First-principles data

Within r2SCAN+rVV10, a surface C atom (bonded to 3 H, and to C of the adsorbate; 2.5 Å above the adsorbate-free surface's top heavy atom) beside reacted C2H4 (turned into C3H7 (with CH3 from the slab, on Si)) on Si(111) with CH3 chemisorbed on all top-layer Si atoms, one per atom (coverage = 0.87/nm2) (remark: other products may be lower) is found to have a d_C-H of 1.09 angstrom and a C–C bond length to the adsorbate of 1.52 angstrom.

A C atom (in C8H13Pt; bonded to H, 2 C and Pt; one of 4 alike) of the adsorbed product of the step Pt(MeCp)Me3 → Pt(MeCp)Me2* + Me* on clean Rh(111) (coverage = 1.01/nm2) was studied in r2SCAN+rVV10 (remark: the product may have lower forms), where its d_C-H equals 1.08 angstrom, its minimum bond distance r_min(C–C) equals 1.42 angstrom, its C-C bond length (max) equals 1.43 angstrom, its d_C-Pt equals 2.30 angstrom and its height relative to the topmost heavy atom of the surface before adsorption equals 5.5 angstrom.

Within r2SCAN+rVV10, a C atom (in a molecule with no bond to the surface; bonded to H, 2 C and Hf; one of 8 alike) of intact adsorbed Hf(MeCp)2Me(OMe) on (0001) surface of β-Si3N4 with NH2 and NH coverages of 6.0 and 6.0 nm⁻² (coverage = 0.67/nm2) is found to have a d_C-H of 1.08 angstrom, a minimum bond distance r_min(C–C) of 1.41 angstrom, a C-C bond length (max) of 1.42 angstrom, a d_C-Hf of 2.50 angstrom and a height relative to the topmost heavy atom of the surface before adsorption of 4.0 angstrom.

Within r2SCAN+rVV10, a C atom (in C12H33HfN4; bonded to 3 H and N; C-N 1.48 Å) of reacted Hf(NEtMe)4 (turned into C12H33HfN4 (with H from the slab, on O)) on hydroxylated bixbyite In2O3(111), with 3.4 bridging OH per nm² (coverage 0.56 per nm²) (remark: other products may be lower) is found to have a d_C-H of 1.09 angstrom and a height relative to the topmost heavy atom of the surface before adsorption of 2.9 angstrom.

A C atom (in C12H28HfO4; bonded to H, O and 2 C; C-O 1.48 Å, C-C 1.51 Å) of reacted Hf(OiPr)4 (split into C9H21HfO3 (on O) and C3H7O (on Si)) on a-SiO2 (4.1 OH/nm²) (coverage = 0.34/nm2) was studied in r2SCAN+rVV10 (remark: one small patch, and a learned potential made the glass; the surface is metastable, as it has a lower form; other products may be lower), where its d_C-H equals 1.09 angstrom and its height relative to the topmost heavy atom of the surface before adsorption equals 0.9 angstrom.

A C atom (bonded to 3 H and S) of intact adsorbed MeSO3H on hydroxylated monoclinic ZrO2(-111), with 4.5 bridging OH per nm² (coverage 0.75 per nm²) was studied in r2SCAN+rVV10 (remark: at best metastable, as a reacted form is lower; a bond of the surface opens), where its d_C-H equals 1.09 angstrom, its d_C-S equals 1.75 angstrom and its height relative to the topmost heavy atom of the surface before adsorption equals 2.9 angstrom.

Within r2SCAN+rVV10, a C atom (in a molecule with no bond to the surface; bonded to 3 H and O; one of 3 alike) of intact adsorbed SiPh(OMe)3 on hydroxylated α-Al2O3(0001), with 15.3 bridging OH per nm² (coverage 0.73 per nm²) is found to have a d_C-H of 1.09 angstrom, a d_C-O of 1.43 angstrom and a height relative to the topmost heavy atom of the surface before adsorption of 3.0 angstrom.

A C atom (bonded to 3 H and In; one of 3 alike) of intact adsorbed InMe3 on hydroxylated MgO(111) surface with 13.1 bridging OH groups per nm² (coverage = 1.09/nm2) was studied in r2SCAN+rVV10, where its d_C-H equals 1.09 angstrom, its d_C-In equals 2.20 angstrom and its height relative to the topmost heavy atom of the surface before adsorption equals 3.0 angstrom.

Within r2SCAN+rVV10, a C atom (in C5H5Mg; bonded to H, 2 C and Mg; one of 5 alike) of the adsorbed product of the step O-H* + MgCp2 → O-Mg(C5H5)* + CpH on hydroxylated β-Ga2O3(010), with 5.8 terminal OH and 5.8 bridging OH per nm² (coverage 0.73 per nm²) (remark: the product may have lower forms) is found to have a d_C-H of 1.08 angstrom, a d_C-C of 1.41 angstrom, a d_C-Mg of 2.46 angstrom and a height relative to the topmost heavy atom of the surface before adsorption of 1.8 angstrom.

Within r2SCAN+rVV10, a C atom (in C2H5; bonded to 2 H and C, and to Ge of the surface; one of 2 alike) of the adsorbed product of the step ZnEt* → Zn* + Et* (earlier: ZnEt2 dissociates at its bond to Et) on bare Ge(100) in the p(2×2) buckled-dimer reconstruction (coverage = 0.78/nm2) (remark: the product may have lower forms) is found to have a d_C-H of 1.09 angstrom, a d_C-C of 1.52 angstrom, a length of the C-Ge bond to the substrate of 1.99 angstrom and a height relative to the topmost heavy atom of the surface before adsorption of 1.4 angstrom.

Within r2SCAN+rVV10, a C atom (bonded to 2 H, O and C) of intact adsorbed EtOH on fluorinated wurtzite ZnO(10-10), with 11.9 F per nm² (coverage 0.75 per nm²) (remark: the surface is metastable, as it has a lower form) is found to have a d_C-H of 1.09 angstrom, a d_C-O of 1.45 angstrom, a d_C-C of 1.51 angstrom and a height relative to the topmost heavy atom of the surface before adsorption of 1.4 angstrom.